Within Meep, on PBEsol, Cr2Ru [Fd-3m] (gap: HSE06) is found to have a two-pitch best-focus delta of the mask of 15.6 nm and a contrast of the reticle's dense line/space pattern of 91.1 %.